Formula  Space group  Case  Functional  Computed bandgap [eV]
Ga2PSb  I-42d  -  HSE06  1.57
Sr2IrN2  I4/mmm, #139  -  HSEsol  0.00
NbMoS3Se  P1, #1  -  vdW-DF  0.00
B2NP  P-4m2, #115  -  HISS  2.58
Au3Ag  P-6m2  (11-20) surface, 5.7 Å film  LDA  0.00
ordered YAs0.2Sb0.8(110) slab  I4/mmm, #139  12.1 Å thin film  r²SCAN+rVV10  0.00
Al2B4N5P  R3, #146  -  HSE12s  2.92
PtPd3Te8(10-10) slab  P-3m1, #164  10.5 Å thin film  HSE06  0.00
AsSeCl  C2/m  sheet, 1 layer  HSE12  2.03
YAlCO(11-20) slab  R-3m, #166  3.4 Å thin film  HSEsol  1.84
Hf2CN  P4/nmm, #129  -  mBEEF  0.00
SrRhBi(010) slab  P2_1/m, #11  6.8 Å thin film  HSE06  0.00